Simulation summary

## monoclinic CaHfSiO5 (C2/c, no. 15), oxygen vacancy defect, site 4e at 0 0.09 0.25
r2SCAN with HSE06 band edges results
remark: further charges may be stable
number of singly occupied orbitals in the +2 charge state: 0.00
number of singly occupied orbitals in the +1 charge state: 1
number of singly occupied orbitals in the 0 charge state: 0.00
number of singly occupied orbitals in the -1 charge state: 1
number of singly occupied orbitals in the -2 charge state: 0.00

## chalcopyrite MgGeP2, antisite phosphorus on the germanium sublattice
r2SCAN with HSE06 band edges results
number of singly occupied orbitals in the +1 charge state: 0.00
number of singly occupied orbitals in the 0 charge state: 1
number of singly occupied orbitals in the -1 charge state: 0.00

## monoclinic CdSiAsP (Cc, no. 9), silicon vacancy defect
r2SCAN with HSE06 band edges results
number of singly occupied orbitals in the +2 charge state: 0.00
number of singly occupied orbitals in the +1 charge state: 1
number of singly occupied orbitals in the 0 charge state: 0.00
number of singly occupied orbitals in the -2 charge state: 0.00
number of singly occupied orbitals in the -3 charge state: 1
number of singly occupied orbitals in the -4 charge state: 0.00

## tetragonal B2CS (I-42d, no. 122), fluorine at the sulfur position
r2SCAN with HSE06 band edges results
number of singly occupied orbitals in the +1 charge state: 0.00
number of singly occupied orbitals in the 0 charge state: 1

## trigonal Mg2Al2S5 (P-3m1, no. 164), lithium at the magnesium position
r2SCAN+rVV10 with HSE06 band edges results
number of singly occupied orbitals in the +1 charge state: 0.00
number of singly occupied orbitals in the 0 charge state: 1
number of singly occupied orbitals in the -1 charge state: 0.00

## wurtz-stannite Cu2CdSiSe4, phosphorus at the silicon position
r2SCAN with HSE06 band edges results
number of singly occupied orbitals in the +1 charge state: 0.00
number of singly occupied orbitals in the 0 charge state: 1
number of singly occupied orbitals in the -1 charge state: 0.00

## monoclinic LiBa2ReN4 (P2_1/m, no. 11), rhenium self-interstitial
r2SCAN with HSE06 band edges results
number of singly occupied orbitals in the +4 charge state: 1
number of singly occupied orbitals in the +3 charge state: 2
number of singly occupied orbitals in the +2 charge state: 1
number of singly occupied orbitals in the 0 charge state: 1

## alpha-Ge3N4, aluminum at the germanium position, site 6c at 0.09 0.83 0.3
r2SCAN with HSE06 band edges results
remark: further charges may be stable
number of singly occupied orbitals in the 0 charge state: 1
number of singly occupied orbitals in the -1 charge state: 0.00

## wurtz-stannite Cu2MgSiSe4, aluminum at the magnesium position
r2SCAN with HSE06 band edges results
number of singly occupied orbitals in the +1 charge state: 0.00
number of singly occupied orbitals in the 0 charge state: 1
number of singly occupied orbitals in the -1 charge state: 0.00

## monoclinic AlNbO4 (C2/m), V on Nb's site
r2SCAN with HSE06 band edges results
remark: Its formation energy is below zero at every Fermi level, so either the crystal takes up this defect in bulk, or a competing phase that would limit it isn't listed
number of singly occupied orbitals in the +1 charge state: 1
number of singly occupied orbitals in the 0 charge state: 0.00
number of singly occupied orbitals in the -1 charge state: 1

## delafossite YCuO2 (R-3m, no. 166), oxygen self-interstitial
r2SCAN with HSE06 band edges results
remark: further charges may be stable
number of singly occupied orbitals in the 0 charge state: 2
number of singly occupied orbitals in the -1 charge state: 1
number of singly occupied orbitals in the -2 charge state: 0.00

## orthorhombic BiMg2O2(PO4) (Pnma, no. 62), oxygen self-interstitial
r2SCAN with HSE06 band edges results
remark: further charges may be stable
number of singly occupied orbitals in the +1 charge state: 1
number of singly occupied orbitals in the 0 charge state: 0.00
number of singly occupied orbitals in the -2 charge state: 0.00

## tetragonal Ba3Hf2O7 (I4/mmm, no. 139), antisite hafnium on the barium sublattice, site 4e at 0 0 0.19
r2SCAN with HSE06 band edges results
remark: further charges may be stable
number of singly occupied orbitals in the +2 charge state: 0.00
number of singly occupied orbitals in the +1 charge state: 1
number of singly occupied orbitals in the 0 charge state: 0.00

## cubic KH (Fm-3m, no. 225), hydrogen vacancy defect
r2SCAN with HSE06 band edges results
number of singly occupied orbitals in the +1 charge state: 0.00
number of singly occupied orbitals in the 0 charge state: 1
number of singly occupied orbitals in the -1 charge state: 0.00

## tetragonal ScGeSbO6 (P4_2nm, no. 102), antisite antimony on the germanium sublattice
r2SCAN with HSE06 band edges results
remark: further charges may be stable
number of singly occupied orbitals in the +1 charge state: 0.00
number of singly occupied orbitals in the 0 charge state: 1

## trigonal BiSnSbO6 (P312, no. 149), interstitial hydrogen
r2SCAN with HSE06 band edges results
number of singly occupied orbitals in the +1 charge state: 0.00
number of singly occupied orbitals in the 0 charge state: 1
number of singly occupied orbitals in the -1 charge state: 0.00